DFT results

compound  symmetry  functional  density calculated in the random-phase approximation [g/cm^3]
triclinic Fe$_3$Al$_2$Si$_3$  P$\bar{1}$  derived from the RPA on the volume (on r²SCAN's orbitals)  5.121